Calculated properties

Formula & Symmetry & Case & Functional & Remark & Step formation energy per period [meV] & Step formation energy per length [meV/Å] \\
\hline
NiAl & Pm$\bar{3}$m, cubic & surface step running in the [011] direction on the (100) facet with aluminum termination, unreconstructed, one layer high, from the vicinal (6 -1 1) surface with terraces 12.2 Å wide, second lowest-energy edge termination in PBEsol at midway chemical potentials, whose least coordinated atom is Al with 6 neighbours, stoichiometric & LDA on rescaled PBEsol geometries & the same calculation in r2SCAN+rVV10 missed its lab check & 408 & 101.7 \\